We ran DFT (PBEsol) on Pca2₁ ZrO₂ with Zn on 6.25% and W on 6.25% of the cation sites (zero stress, one Zr₂₈Zn₂W₂O₆₄ SQS supercell, coherent switching, oxygen moving across the cation planes, Pbcm pathway) (remark: not checked against measurements) and found that its polarisation switching barrier is 118.5 meV per formula unit, its energy of the polarization-reversed state with respect to the starting state, for a fixed dopant arrangement is 2.6 meV per formula unit and its P_s along c (ΔP/2) is 68.7 μC/cm2.
When V on Pt's site at the coherent twin boundary on (111) in Pt (Fm-3m) is calculated with r2SCAN meta-GGA (remark: this method missed its lab check; the reference site may not be converged), the change in fault energy per 1% of sites, estimated for a dilute random solid solution is -2.4 mJ/m².
When wurtzite AlN with 16.7% Zn and 16.7% Zr on the cation sublattice (film orientation (0001), +3% biaxial strain, single quasi-random Al₃₂Zn₈Zr₈N₄₈ supercell, lowest unconstrained path located for switching 48 formula units) is calculated with HSE06 on r2SCAN+rVV10 geometries (remark: not checked against measurements), the polarisation switching barrier is 56.4 meV per formula unit.
When InN:S (P6_3mc, N_S = 4.5×10²⁰ cm⁻³, substitutional on 1.39% of the N sublattice) (without spin-orbit coupling, periodic arrangement of neutral dopant atoms, undoped bulk r2SCAN cell dimensions) is calculated with TASK on r2SCAN geometries (remark: not checked against measurements), the M_rms·V_cell for dopant scattering of electrons (q = 0.37 Å⁻¹, states 0.90 eV from E_c) is 36 eV Å³.
We ran PBEsol on HSE06 geometries on a Si dangling bond (backed by three Si, a centre of the Pb family) with N in place of the Si (charge 0; 1.2 Å into the Si0.75Ge0.25 from the interface; nearest its centre are N at 0.0 Å, Si at 1.8 Å and Si at 1.8 Å) in a stack of SiO2 on Si0.75Ge0.25(110) strained to Si (remark: atoms' shifts narrowly missed their lab check; one small model of the interface) and found that its defect-induced initial-state ΔE_B(Ge 2p) for one atom at a distance of 3.7 Å from the defect center is 0.04 eV, its change in Si 2p binding energy on introducing the defect (initial-state model, 2-atom average at 3.8 Å from the defect centre) is 0.26 eV, its defect-induced initial-state ΔE_B(O 1s) for one atom at a distance of 3.9 Å from the defect center is -0.04 eV, its defect-induced O 1s core-level binding energy shift (initial-state approximation, single atom at 4.0 Å from the defect centre, lower-valued of 2 groups there) is -0.28 eV, its initial-state O 1s core-electron binding energy shift (ΔCEBE) induced by the defect on one atom lying 4.0 Å from its centre, the higher in value of 2 classes at that radius is -0.01 eV and its defect-induced initial-state ΔE_B(Si 2p) for one atom at a distance of 4.1 Å from the defect center is -0.01 eV.
When a shorted capacitor of wurtzite Ga0.67Sc0.33N (0001) between Rh-ended RhAl(001) electrodes (8 cation planes thick, ordered alloy with zigzag chains of the rarer cation, CsCl-type RhAl strained to fit the film, abrupt single-domain model) is calculated with PBEsol with a finer k-mesh on r2SCAN+rVV10 geometries (remark: the same calculation in HSE06 missed its lab check), the electron barrier Φ_e at the interface with negative bound polarization charge is 1.93 eV, the electron barrier height for polarization directed toward the interface is 1.49 eV, the hole SBH at the interface on the tail side of the polarization vector is 1.09 eV and the hole SBH at the interface on the head side of the polarization vector is 1.53 eV.
We ran transition-state theory on rev-vdW-DF2 with r2SCAN+rVV10's prefactor on a single Pb atom adsorbed on Si(111) with a monolayer of H (one atop each top-layer Si atom) (remark: the same calculation in r2SCAN+rVV10 missed its lab check on barriers; it has partly or wholly broken a bond of the surface; assumes that the spin changes freely along the path) and found that its jump rate per path along the easiest diffusion direction at 25 °C is 7.7 s⁻¹, its jump rate per path along the easiest diffusion direction at 100 °C is 1800 s⁻¹, its jump rate per path along the easiest diffusion direction at 250 °C is 860000 s⁻¹ and its jump rate per path along the easiest diffusion direction at 400 °C is 2.7e+07 s⁻¹.
We ran r2SCAN+rVV10//rev-vdW-DF2 on the dissociation of adsorbed SiH₂I₂ into adsorbed SiHI₂ and H on O-covered, Si-terminated tetragonal WSi₂(112) (12.9 O nm⁻²) (supercell area of 1.24 nm²) (remark: not checked against measurements; the surface itself rearranges; it may split as it lands; may include a further rebuilding of the surface) and found that its energy change of the surface reaction, each species adsorbed on its own is -0.38 eV.
We ran r2SCAN+rVV10//rev-vdW-DF2 on the reaction Al(CH3CH(CH2)CH3)2(CH3O)* → Al(CH3CH(CH2)CH3)2* + CH3O* on Al-terminated D023-ZrAl3(110) (remark: this method puts whole depositions too far uphill) and found that its energy change of the surface reaction, each species adsorbed on its own is 0.14 eV.
We ran ωB97M-V/C-PCM//B3LYP-D4 on silicon native-oxide cluster Si(OSiH₃)(SiH₃)₂-H: Si-H cleavage by aqueous HF₂⁻ with NH₄⁺ (associative reaction path, 1 M etchant as a preformed complex, 3 added explicit waters) (remark: this method missed its lab check; the change with temperature is unreliable) and found that its log10(k_Eyring/s⁻¹) per bond at 80 °C with 1 mol/L pre-associated etchant is 0.8.
When GaMe3 adsorbed on bare zinc-blende ZnS(110) (non-dissociative adsorption, θ = 0.82 nm⁻²) is calculated with ωB97M-V//r2SCAN+rVV10 (remark: the same calculation in r2SCAN+rVV10 missed its lab check), the adsorption energy, negative when adsorption is favourable is -0.99 eV.
We ran HSE06 on r2SCAN geometries on an O atom (bonded to 2 In and 1 Ga; 3.39 Å from the defect) at an O vacancy with one H 4.4 Å away (charge +1; as H on metal; the missing O was bonded to 1 In and 2 Ga; the metals nearest to the vacant site are Ga at 2.1 Å, Ga at 2.5 Å, In at 2.7 Å, In at 3.1 Å and Ga at 3.2 Å) in non-crystalline In-Ga oxide of metal composition In:Ga = 2:1 (remark: such values missed their lab check; a learned potential made the glass) and found that its C_Q(¹⁷O) is 5.61 MHz.
When Ag(Al) in Al₇BN₈ (Cm) (ordered compound, not a random alloy, Wyckoff site 4b, 4 × N at d_avg = 1.90 Å) is calculated with G0W0 from r2SCAN + r2SCAN relaxation energies (remark: less sure for a partly filled d or f shell; an unsure finite-size correction; may be too deep; the host's gap may be too narrow; not converged with the cell's size; not checked against measurements), the (+3/+2) defect level above the top of the valence band is 0.51 eV.
When a C atom (in C6H18HfN3; bonded to 3 H and N; C-N 1.45 Å) of the adsorbed product of the step Hf(NMe2)4 → Hf(NMe2)3* + NMe2* on Ir(111) (clean surface) (at a coverage of 0.98/nm²) is calculated with r2SCAN ΔSCF on r2SCAN+rVV10 geometries (remark: not checked against measurements; the product may have lower forms; the hole is probably overscreened in this small cell), the core-level C 1s binding-energy shift (relative to C bonded to 3 H and N in gaseous Hf(NMe2)4, a mean over 8 such atoms, after adding the adsorbate-free surface's work function) is 0.28 eV and the final-state (screening) part of the C 1s shift (relative to C bonded to 3 H and N in gaseous Hf(NMe2)4, a mean over 8 such atoms, after adding the adsorbate-free surface's work function) is -1.61 eV.
When cobalt hopping between interstitial positions in BN (F4̄3m) (path: the lowest for long-range travel, charge +1) is calculated with r2SCAN meta-GGA (remark: a rival form or path lies close; not checked against measurements), the E_m(ΔV/V_0 = -1.5%, hydrostatic strain) is 1.564 eV, the E_m(ΔV/V_0 = +1.5%, hydrostatic strain) is 1.435 eV, the diffusion barrier with +2% equibiaxial strain applied in the (001) plane (most favourable orientation) is 1.334 eV, the migration energy at -1% strain under uniaxial stress along [110], most favorable orientation is 1.407 eV and the migration energy at +1% strain under uniaxial stress along [110], most favorable orientation is 1.411 eV.
When the F(O)-F(O) complex in polar orthorhombic HfO₂ (Pca2₁) (charge +1, spin 1/2, on the O site with 3 Hf at a mean 2.10 Å and the O site with 3 Hf at a mean 2.10 Å, about C1 symmetry, nucleus: Hf with 7 O at 2.06 to 2.23 Å, 3.33 Å from the atom with the most spin) is calculated with PBEsol on HSE06 geometries (remark: this charge is never the stable one; the electron may be partly the host's own), the Voronoi spin population of the atom is 0.075 electrons.